Computed values

According to r2SCAN+SOC, the (110) surface of RuPd5GeSi2 [Amm2] (6.9 Å film) has a D(E) averaged from about 0.2 eV below to about 0.2 eV above EF of 0.461 states/eV per atom.
According to HSE06, HfAuCuIn [F-43m] (remark: doubtful: it includes the strain energy of another functional's geometry) has a ΔHf of -0.3 eV atom⁻¹.
At the PET-MAD-S 1.6 (machine-learned potential) level, a (110)-oriented ordered Sr0.5Ca1.5Zn surface [P4mm] (10.5 Å thin film) shows a surface energy of 0.6 J m⁻².
According to PBEsol, antimony-site tin (Sn_Sb) in Ti10Al3Sb3 [P-62m] (1 in every 6 substituted) has a substitutional energy of 0.5 eV.
According to HSE06, titanium-site sodium (Na_Ti) in cubic Laves phase TiCo2 (1 in every 8 substituted) has a D(E) averaged from about 0.4 eV below to about 0.4 eV above EF of 0.797 states/eV per atom.
According to PBEsol, sulfur-site phosphorus (P_S) (site 1 of 3) in La3MnGaS7 [P63] (1 in every 14 substituted) (remark: not the ground state) has a substitutional energy of 2.3 eV.
According to r²SCAN, Nb3Pd2 [I4/mmm] has an a-axis length of 2.800 angstrom and a lattice parameter c of 21.09 angstrom.
According to LDA, oxygen-site sulfur (S_O) (site 2 of 5) in La2BiO5 [C2] (1 in every 20 substituted) (remark: doubtful) has a computed largest energy gap near the Fermi level of 0.695 eV.